bare TiN(100), reaction [C6H5N]H* + Y(MeCp)3 → [C6H5N]Y(MeCp)2* + MeCpH (Y(MeCp)3 = tris(methylcyclopentadienyl)yttrium) at a full inhibitor layer of aniline (bound by aniline → C6H6N* + ½ H2; 4.5 per nm²), 1.78 nm² cell, gas at 10 Pa
functional: transition-state theory on r²SCAN+rVV10
remark: not checked against measurements; from a constrained structure, not a true saddle; with estimated vibrations
base-10 logarithm of the Arrhenius A factor for reaction from the adsorbed precursor state in s⁻¹ at 250 °C: 13.3
log10 of the forward rate constant from the adsorbed state (s⁻¹) at 250 °C: -37.3

OH-terminated amorphous SiO2 (4.1 OH nm⁻²), MoCl5 adsorbed on a full inhibitor layer of octylphosphonic acid (bound by OctPO3H2 + OH* → PC8H18O3* + H2O; 4.1 per nm²), lateral cell area 1.45 nm², under 10 Pa of gas
functional: transition-state theory on rev-vdW-DF2//r²SCAN+rVV10
remark: not checked against measurements; one patch of a glass that a learned potential made; the slab has a lower form; with estimated vibrations
log10 of the equilibrium site occupancy (fraction of sites) by the intact molecule at 400 °C, neglecting reactions: -9.8

OH-terminated amorphous HfO2 (6.7 OH nm⁻²), reaction O-H* + Mo(NtBu)2(NMe2)2 → O-Mo(NtBu)(NHtBu)(NMe2)2* (Mo(NtBu)2(NMe2)2 = bis(tert-butylimido)bis(dimethylamido)molybdenum), lateral cell area 2.39 nm², under 10 Pa of gas
functional: transition-state theory on ωB97M-V//r²SCAN+rVV10
remark: r2SCAN+rVV10 missed its lab check on sticking probabilities; one patch of a glass that a learned potential made; the product can fall back, so it assumes a further step that takes 1 s; with estimated vibrations
log10(r_net / s⁻¹) per site at 150 °C, competing reactions neglected: 3.9
log10(r_net / s⁻¹) per site at 250 °C, competing reactions neglected: 0.7
log10(r_net / s⁻¹) per site at 350 °C, competing reactions neglected: -2.6
log10(r_net / s⁻¹) per site at 450 °C, competing reactions neglected: -5.0

pristine Ru(0001), reaction [C12H28NSi]* + Ru(EtCp)2 → EtCp* + [C12H28NSi]Ru(EtCp)* (Ru(EtCp)2 = bis(ethylcyclopentadienyl)ruthenium) at a full inhibitor layer of (dimethylamino)dimethyl(octyl)silane (bound by SiMe2(nOct)(NMe2) → SiC12H28N* + ½ H2; 1.9 per nm²), lateral cell area 1.57 nm², under 10 Pa of gas
functional: transition-state theory on rev-vdW-DF2//r²SCAN+rVV10
remark: not checked against measurements; from a constrained structure, not a true saddle; the final products' energy is unknown; with estimated vibrations
log10(r_net / s⁻¹) per site at 150 °C, competing reactions neglected: -43.2
log10(r_net / s⁻¹) per site at 250 °C, competing reactions neglected: -35.2
log10(r_net / s⁻¹) per site at 350 °C, competing reactions neglected: -29.8

pristine W(110), reaction ZrCl4 → ZrCl3* + Cl* at a full inhibitor layer of aniline (bound by aniline → C6H6N* + ½ H2; 2.7 per nm²), lateral cell area 1.48 nm², under 10 Pa of gas
functional: transition-state theory on optB88-vdW//r²SCAN+rVV10
remark: not checked against measurements; the product can fall back, so it assumes a further step that takes 1 s; with estimated vibrations
log10(r_net / s⁻¹) per site at 150 °C, competing reactions neglected: -1.4
log10(r_net / s⁻¹) per site at 250 °C, competing reactions neglected: -3.7
log10(r_net / s⁻¹) per site at 350 °C, competing reactions neglected: -5.3